Computed values

LDA run on rhombohedral ReB3 (rhenium triboride) [R-3m, No. 166] finished: density of states within about 0.2 eV of the Fermi level = 0.334 states/eV per atom
r²SCAN run on rhombohedral ordered TaSi2.5Ge1.5C2 [R3m, No. 160], under an applied pressure of 1 GPa finished: density = 6.279 g/cm³, mean distance to the nearest neighbour = 2.074 Å, mean distance from the Ta site to its first shell of neighbours = 2.087 Å
PET-MAD-S 1.6+D3(BJ) (machine-learned potential) run on SrPbV2O8 [P-3] finished: shear modulus (Hill average) = 20.27 GPa, Young's modulus (Hill average) = 49.27 GPa, elastic constant C11 = 43.73 GPa, elastic constant C12 = 1.33 GPa, elastic constant C13 = 34.55 GPa, elastic constant C33 = 108.8 GPa
PET-OMat-S (machine-learned potential) run on Li4LuSc3Te8 [C2/m] finished: bulk modulus = 42 GPa
r²SCAN run on rhombohedral InGa3BAs5 [R3m, No. 160], under an applied pressure of 6 GPa finished: change in volume = -6.737 %
PBEsol run on orthorhombic Cd2FeHgTe4 [Pmm2, No. 25] finished: energy of formation = -0.1 eV per atom
PBE run on orthorhombic Y2CoPdSi2 [Pmmn, No. 59] finished: lattice constant a = 4.177 Å, lattice constant b = 13.94 Å, lattice constant c = 7.367 Å
r²SCAN run on Co2SiGe [P21] finished: mean distance from the Co site to its 13 nearest neighbours = 2.564 Å
LDA run on AuAg4CuSn4 [Pm], at 4 GPa finished: density of states within about 0.2 eV of the Fermi level = 0.314 states/eV per atom
MACE-MPA-0 (machine-learned potential) run on monoclinic CsInAs [C2/m, No. 12] finished: bulk modulus = 16 GPa
PBEsol run on tetragonal Na2CAs2 [I4/mmm, No. 139] finished: energy of formation = 0.3 eV per atom
TM run on Cs2UBr6 [Fm-3m] finished: largest spin moment on one atom = 2.114 μB
r²SCAN run on monoclinic YScTi4Co2 [Pm, No. 6], under an applied pressure of 10 GPa (remark: doubtful: the average over energy may be far from the value at the Fermi level itself, and can even change the other way) finished: density of states within about 0.2 eV of the Fermi level = 1.119 states/eV per atom
r²SCAN run on orthorhombic Zr4Ti2TaBi [Amm2, No. 38] finished: density = 8.350 g/cm³, mean distance to the nearest neighbour = 2.916 Å, lattice constant a = 4.847 Å, lattice constant b = 6.795 Å, lattice constant c = 10.27 Å, mean distance from the Ta site to its 14 nearest neighbours = 3.228 Å
WC run on Sr2CoNbO6 [Fm-3m] (remark: doubtful) finished: hole mass (harmonic mean over directions) = 2.960 m_e
PBEsol run on Heusler MnCo2Si, ε_biax = +1.2% in the (001) plane finished: net moment = 1.2 μB per atom [experiment: unstrained MnCo2Si (Fm-3m): saturation moment per atom = 1.27 μB]